TiNb2C2 in C2/c, monoclinic, (110) facet, d_slab = 17.8 Å by r²SCAN -> surface energy 3.22 J/m²
BaInGa2Ge in C2, monoclinic, (100) facet, d_slab = 4.8 Å by r²SCAN (remark: doubtful: it includes the strain energy of another functional's geometry) -> surface energy 0.54 J/m²
TiCoAs in Pnma, orthorhombic, (010) facet, d_slab = 5.5 Å by HSE (remark: doubtful: it includes the strain energy of another functional's geometry) -> surface energy 2.38 J/m²
Pt2NiCu3 in C2/m, monoclinic, (100) facet, d_slab = 15.6 Å by GGA-PBEsol -> surface energy 2.24 J/m²
NbWMo2 in F-43m, cubic, (110) facet, d_slab = 9.0 Å by LDA (remark: doubtful: it includes the strain energy of another functional's geometry) -> surface energy 3.19 J/m²
Y4ScSe4 in I4/m, tetragonal, (110) facet, d_slab = 18.5 Å by GGA-PBEsol -> surface energy 0.87 J/m²
Sc2S2Se in Immm, orthorhombic, (100) facet, d_slab = 3.7 Å by r²SCAN -> surface energy 0.78 J/m²
CoNi3Cu2 in P4mm, tetragonal, (110) facet, d_slab = 5.2 Å by EAM (force field) -> surface energy 1.77 J/m²
ordered Mg0.5Zn0.5Se in Pmn2_1, orthorhombic, (100) facet, d_slab = 8.2 Å by HSEsol (remark: doubtful: it includes the strain energy of another functional's geometry) -> surface energy 0.47 J/m²
Zr2TiN in Immm, (010) surface, 4.1 Å film by GGA-PBEsol -> surface energy 1.91 J/m²
Ga3Al2P4Sb in R3m, (11-20) surface, 7.9 Å film by GGA-PBEsol -> surface energy 0.73 J/m²
Y3NiGa3Si2 in P-62m, hexagonal, (10-10) facet, d_slab = 11.8 Å by MS-B86bl (remark: doubtful: it includes the strain energy of another functional's geometry) -> surface energy 1.03 J/m²